Calculated properties

Compound & Space group & System & Theory & Lowest zone-center optical phonon frequency from r2SCAN (imaginary modes shown as negative) [1/cm] & Highest zone-centre mode frequency from r²SCAN, neglecting LO–TO splitting [1/cm] & Lowest wavenumber of the cell-doubling phonons calculated with r2SCAN (negative if imaginary) [1/cm] & r2SCAN most negative phonon frequency (0 if no imaginary modes) [1/cm] & Highest frequency in the r²SCAN phonon dispersion [1/cm] & Mode-averaged phonon frequency ω$_{avg}$ from the r2SCAN meta-GGA [1/cm] \\
\hline
V$_2$Ga$_4$O$_9$ & C2/m, #12 & - & harmonic phonons (r2SCAN, with PBEsol+U's Born charges) & 109 & 747 & 40 & 0 & 790 & 389 \\
Ga$_3$CuAs$_2$Te$_2$ & P$\bar{4}$m2, #115 & - & r2SCAN, harmonic & 52 & 258 & 35 & 0 & 269 & 155 \\
thorium dodecaboride & Fm$\bar{3}$m, #225 & element: Th & r2SCAN, harmonic & 250 & 963 & 138 & 0 & 963 & 603 \\
ZnBaOSe & Cmcm, #63 & - & r2SCAN, harmonic & 58 & 596 & 38 & 0 & 625 & 177 \\